First-principles data

Crystal, Space group, Case, Functional, Result, experimental value
Fe₃Ni₂, P4/mmm, -, GGA-PBEsol, electronic density of states near the Fermi level (within about 0.4 eV) 0.881 states/eV per atom; spin polarisation near the Fermi level -14.06 %; largest atomic spin magnetic moment 2.472 μB, "Fe0.6Ni0.4 (alloy, Fm-3m): ordered moment = 2.44 μB (polycrystal, for Fe, 298 K, disordered, neutron scattering)"
4Hb-tantalum(IV) selenide, -, -, PBE+D3(BJ), electronic density of states near the Fermi level (within about 0.4 eV) 0.536 states/eV per atom, -
PdPtGe, P1, "neutral Pt-on-Pd antisite (site 3 of 3), 27-atom cell", r²SCAN, electronic density of states near the Fermi level (within about 0.4 eV) 0.212 states/eV per atom, -
CN₃Ti₄, Pmmm, "Cl incorporated on the N sublattice (ClN) (site 2 of 2), 16.7% Cl", LDA, electronic density of states near the Fermi level (within about 0.4 eV) 0.419 states/eV per atom, -